VMnCo₂ (Fm3̄m) was studied in r²SCAN, where its net magnetic moment μ equals 1.48 μB per atom.
Within HSE06, Mg₄Ni₃O₈ (I4/mmm) is found to have a net magnetic moment μ of 0.00 μB per atom.